{"formula": "rhombohedral NdLu3Ti4O14", "sg": "R32", "xc": "DFT-PBEsol", "volume [Å³ per atom]": 11.7}
{"formula": "tetragonal AgAlGeO4", "sg": "I-4", "xc": "r²SCAN+rVV10, averaged at 300 K", "mean hole mass [mₑ]": 3.60}
{"formula": "monoclinic LaBiO4", "sg": "C2/c", "xc": "DFT (r2SCAN)", "calculated Kane energy of the transition across the least direct gap [eV]": 0.25}
{"formula": "monoclinic Bi2CoPdO5", "sg": "P2/m", "case": "gap: HSE06, wavelength: 365, period: 100, width: 30, height: 150", "xc": "r²SCAN+U with the gap of HSE06, with independent particles", "film's refractive index n at 365 nm": 2.98, "film's extinction coefficient k at 365 nm": 0.49}
{"formula": "tetragonal NbW2", "sg": "I4/mmm", "case": "(105) slab", "xc": "DFT (r2SCAN)", "surface energy [J/m²]": 3.44}
{"formula": "AlCrF6", "sg": "R-3", "xc": "r²SCAN+U", "remark": "the magnetic order is undecided", "net moment [μB per atom]": 0.38}
{"formula": "tetragonal SrAl2Te4", "sg": "I422", "xc": "r²SCAN+rVV10", "density [g/cm³]": 4.68, "energy above competing phases [meV/atom]": 14, "cohesive energy [eV/atom]": 3.76}
{"formula": "tetragonal Si13Se2", "sg": "P-4m2", "xc": "r²SCAN+rVV10", "bulk modulus [GPa]": 54}